Crystal & Space group & System & Method & Result \\
\hline
ordered Sn$_{0.125}$Ge$_{0.875}$ & P$\bar{4}$m2, No. 115 & - & DFT-PBEsol & C$_{44}$ 47.97 GPa; ν$_{VRH}$ 0.241; empirically estimated Vickers hardness 5.998 GPa; longitudinal acoustic velocity (polycrystalline average) 4.665 km/s; aggregate shear-wave velocity V$_S$ 2.725 km/s; Debye temperature (elastic) 310.5 K \\
Y$_6$Sc$_2$CN & P4/mmm, No. 123 & - & SevenNet-0 (machine-learned potential) & C$_{44}$ 16.83 GPa; ν$_{VRH}$ 0.335; longitudinal acoustic velocity (polycrystalline average) 4.694 km/s; aggregate shear-wave velocity V$_S$ 2.338 km/s; Debye temperature (elastic) 269.1 K \\
Ga$_3$Al$_3$As$_2$Sb$_4$ & P3m1, No. 156 & - & PET-OMat-S+D3(BJ) (machine-learned potential) & C$_{44}$ 24.17 GPa; ν$_{VRH}$ 0.274; empirically estimated Vickers hardness 4.455 GPa; longitudinal acoustic velocity (polycrystalline average) 4.469 km/s; aggregate shear-wave velocity V$_S$ 2.494 km/s; Debye temperature (elastic) 275.4 K \\
ScPtAgAl & F$\bar{4}$3m, No. 216 & at the lattice parameters of ScPtCuAl & DFT-PBEsol & C$_{44}$ 78.42 GPa; ν$_{VRH}$ 0.389; longitudinal acoustic velocity (polycrystalline average) 5.069 km/s; aggregate shear-wave velocity V$_S$ 2.164 km/s; Debye temperature (elastic) 294.4 K \\